First-principles data

Task: estimate the r²SCAN result for P-4m2 Si₃Ge with 1.9×10²⁰ Ga atoms/cm³ occupying 0.521% of the Si positions (ordered (non-random) alloy, ordered array of neutral dopants, site adjacent to 2 Si and 2 Ge atoms, undoped-host r2SCAN cell, site point group C2v) (remark: not checked against measurements; another form is close in energy, and other methods may prefer it).
Answer: c-axis lattice strain upon cell relaxation 0.026 %, relative change in lattice parameter perpendicular to c at zero stress 0.012 %, doping-induced linear strain coefficient β (ε = βN) 0.89 Å³ and calculated lattice-strain contribution to the doping-induced band gap change 0.000 eV

Task: estimate the r²SCAN result for an extra Ru atom in amorphous Ge2As3Se5 (charge 0, mean over cells) (remark: not checked against measurements; a learned potential made the glass; the guest binds to a flaw of the glass in some cells; the glass settles at the lowest site, which raises the barrier; a lower path may be missing).
Answer: energy barrier to migrate 10 Å from the most stable site 2.27 eV